Simulation summary

compound; system; theory; remark; dilatation normal to the domain wall [pm]
(11-20) 180° domain wall in wurtzite InN; armchair IDB, ε11 = ε22 = +2% (3 = polar axis); r²SCAN+rVV10; "this method missed its lab check; one structure has almost no gap"; 7
(10-10) 180° domain wall in wurtzite AlN; zigzag polarity-inversion boundary (IDB*), +3% strain along both axes perpendicular to the polar axis; r²SCAN+rVV10; this method missed its lab check; 4